Calculated properties

lattice diffusion of Ag in Ru was studied in GGA-PBEsol (remark: the same calculation in r2SCAN missed its lab check), where its Ag–V pair migration energy (Ru sites) equals 2.45 eV.